- H + Xe system (two neutral atoms in free space), lowest electronic state found, positive if the Xe end is positive: scalar-relativistic r2SCAN electric dipole moment μ(r = 0.05 Å) 0.53 D, electric dipole moment μ(r = 0.07 Å) 0.51 D, electric dipole moment μ(r = 0.1 Å) 0.64 D, electric dipole moment μ(r = 0.125 Å) 0.68 D, electric dipole moment μ(r = 0.15 Å) 0.68 D, electric dipole moment μ(r = 0.2 Å) 0.82 D
- O-site F dopant in a-InGaZnO4, at an O site originally bonded to Zn at 1.96 Å, In at 2.03 Å, In at 2.08 Å, Fermi level at the conduction band minimum, against ½F2 and ½O2: DD-PBE0 (remark: a learned potential made the glass; not checked against measurements; one site in one model) defect formation energy, q = +1 -0.31 eV